{"formula": "GaAlAsP", "sg": "R3m, rhombohedral", "xc": "HSE06+D3", "magnetization M [Bohr magnetons per atom]": 0.00}
{"formula": "Li₄ZnGa", "sg": "Cmcm, orthorhombic", "xc": "r²SCAN", "magnetization M [Bohr magnetons per atom]": 0.00}
{"formula": "Ca₂AgGa₇", "sg": "P4̄m2, tetragonal", "xc": "r²SCAN", "magnetization M [Bohr magnetons per atom]": 0.00}
{"formula": "KGaTe₂", "sg": "I4̄2d, tetragonal", "xc": "r²SCANh", "magnetization M [Bohr magnetons per atom]": 0.00}